Formula, Symmetry, Case, Theory, Remark, Result
HfMo4O16Zr, "C2, no. 5", under an applied pressure of 20 GPa, GLLB-SC, doubtful, CBM effective mass 2.89 m₀
Si4Sn, "Imm2, no. 44", -, PET-OMAD-S (machine-learned potential), -, compression modulus 74 GPa
C7H6N4O, "P-1, no. 2", -, DD-RSH-CAM, -, computed band-gap energy 4.93 eV
In3Rh2Y3Zn, "P-62m, no. 189", -, PET-OMAD-S (machine-learned potential), -, shear modulus (VRH average) 36.93 GPa; Young's modulus E in the Hill approximation 97.45 GPa; elastic stiffness coefficient c11 137.1 GPa; elastic stiffness coefficient c12 60.56 GPa; elastic stiffness coefficient c13 77.56 GPa; elastic stiffness coefficient c33 106.0 GPa
AlAuCu2, "P4/mmm, no. 123", -, DFT-PBEsol, -, density of electronic states g(E) within roughly 0.2 eV on either side of the Fermi level 0.320 states/eV per atom; average Fermi velocity 9.307 10⁵ m/s; elastic stiffness coefficient c11 143.4 GPa; elastic stiffness coefficient c12 150.9 GPa; elastic stiffness coefficient c13 147.7 GPa; elastic stiffness coefficient c33 200.1 GPa
Be2Cd2SSe4Zn, "Cm, no. 8", "ordering with P1 symmetry, 50% of pairs unlike", PET-MAD-S 1.6 (machine-learned potential), -, formation energy -0.83 eV per atom
Ge2SeTe, -, "two-dimensional crystal, both in-plane lattice constants changed by -0.75%", DFT-HSE06, -, computed smallest direct gap 1.266 eV; strain energy 1.010 meV atom⁻¹; mean in-plane 2D stress (positive = tensile) -0.392 N/m
Lu3ScHfN4, Cm, +3% shear strain between [010] and [100], PET-OMat-S (machine-learned potential), -, strain energy 4.380 meV atom⁻¹; shear stress 3.214 GPa
CaCoNiGa2, P42/mmc, -, MACE-MPA-0 (machine-learned potential), without LO-TO splitting, ω_max(Γ) 234 cm-1
γ-titanium aluminide, "P4/mmm, no. 123", +0.5% [001] uniaxial strain, SCAN+rVV10, -, V/N 16.0 A^3/atom
γ-magnesium hydride, "Pbcn, no. 60", -0.8% [010] uniaxial strain, PBE0, -, computed smallest direct gap 5.543 eV
beta-W-type InNb3, -, biaxially strained by -2% in the (001) plane, SCAN, -, density of electronic states g(E) within roughly 0.2 eV on either side of the Fermi level 1.327 states/eV per atom
CdInLaSe2Te, "Pm, no. 6", -, r²SCAN+rVV10, -, formation energy -1.12 eV per atom
Ge2TiV, "Pmm2, no. 25", -, DFT-PBEsol, -, lowest zone-centre optic mode frequency (negative when imaginary) 87.69 cm-1
Cr2Fe2PtNi3, I4mm, -, DFT-r2SCAN, doubtful: it relaxed to a cell whose proportions differ from the given one's by over 8%, formation energy 0.00 eV per atom
PdCo2Pt5Ni2, P2/m, +2% uniaxial strain along [100], DFT-PBEsol, -, V/N 13.4 A^3/atom
PbRh2S6, "P-31m, no. 162", -, DFT (LDA), doubtful: it includes the strain energy of another functional's geometry, formation energy -0.38 eV per atom
CmPd3, Pm-3m, "+3% uniaxial strain along [110], other dimensions held", DFT-PBEsol, -, average nearest-neighbor distance ⟨dNN⟩ 2.892 Å; min. Pd–1NN distance 2.892 Å; largest Pd–ligand distance in the first coordination shell 2.978 Å
vanadium dioxide, "I41/amd, no. 141", -, PET-OMat-S (machine-learned potential), -, ΔE vs. fluorite phase -154.5 meV atom⁻¹
As3Ga2In3Sb2, "I-4m2, no. 119", -1.6% [100] uniaxial strain, TM, doubtful: the cell isn't fully relaxed, V/N 28.0 A^3/atom
Br6CaSr2, "C2/m, no. 12", -, HSE06+D3, -, average Br-site bond length (3 nearest neighbors) 3.039 Å
Ag2GeMgSe4, "Fmm2, no. 42", -, MS1, -, onset of the high-absorption region (α ≥ 10/μm) 1.883 eV; R(589 nm) 24.38 %; real part of the complex refractive index at 589 nm 2.838; absorption index k at 589 nm 0.531; real part of the complex refractive index at 193 nm 2.127; absorption index k at 193 nm 1.781
Sc4CoPt3, Pmm2, on the lattice of Sc4CoNi3, DFT-PBEsol, -, density of electronic states g(E) within roughly 0.2 eV on either side of the Fermi level 0.769 states/eV per atom
Al3AsIn2P4, "R3m, no. 160", "+1.6% (0001) biaxial strain, out-of-plane dimension fixed", DFT-PBEsol, -, hole effective mass mh* harmonically averaged over directions 0.241 m₀; strain energy 6.363 meV atom⁻¹; average in-plane stress (σxx + σyy)/2 (tensile > 0) 2.701 GPa